First-principles data

Q: What does r2SCAN+U give for MgNiF4 (I4_1md)?
A: The net magnetization is 0.00 μ_B/atom.

Q: What does HSE06 give for CsCeS2 (P6_3/mmc)?
A: The calculated direct gap E_g^dir is 2.86 eV.